Formula & Symmetry & Case & Theory & Result \\
\hline
RhTiAs & - & thin (110)-oriented layer, thickness: approx. 8 Å, indexing: ordered cell & HSE03 & CBM depth below vacuum 3.85 eV \\
Pd$_{2}$Pt$_{6}$B & Fm$\bar{3}$m & $\mathrm{Cu_{Pt}}$ defect, 1 out of 24 & HSE06 & electronic DOS in a window of about ±0.4 eV centered on the Fermi energy 0.863 states/eV per atom \\